First-principles data

compound & symmetry & case & theory & result \\
\hline
Cd3ZnSTe3 & R3m & - & PBE0 & calculated widest DOS gap near the Fermi level E$_{F}$ 1.772 eV; calculated highest occupied to lowest unoccupied eigenvalue gap 1.772 eV \\
Mg5NiRh5P & C2/m & close pair & r2SCAN & shortest Ni–Ni distance 2.577 Å \\